Simulation summary

r2SCAN+SOC predicts that BaRh3Zn2 in P6/mmm (-2.4% biaxial strain in the (0001) plane) has a strain energy of 13.80 meV atom⁻¹ and an avg. in-plane stress (+ = tension) of -5.328 GPa.